{"compound": "Ca7YCo2O12", "space_group": "#146", "method": "r2SCAN+U", "theoretical density [g/cm^3]": 4.23}